Calculated properties

[r²SCAN] FeNi₂Pd₃ intermetallic (#65): net magnetic moment μ = 1.01 μB/atom
[r²SCAN] ScC (Pnma): net magnetic moment μ = 0.00 μB/atom
[HSE06] CdB₂O₄ (#82): net magnetic moment μ = 0.00 μB/atom
[r²SCAN] calcium cadmium hafnium oxide (CaCdHf₂O₆) (#26): net magnetic moment μ = 0.00 μB/atom
[r²SCAN] Ta₆W₅Sn₂ intermetallic (#123): net magnetic moment μ = 0.00 μB/atom
[PBEsol] manganese rhodium zinc antimonide (MnRh₂ZnSb) (#129): net magnetic moment μ = 0.00 μB/atom
[r²SCAN] potassium nickel beryllium phosphide (KNi₈Be₄P₃) (#123) (remark: the magnetic order is undecided): net magnetic moment μ = 0.04 μB/atom
[r²SCAN] natisite-type Li₂VSiO₅: net magnetic moment μ = 0.00 μB/atom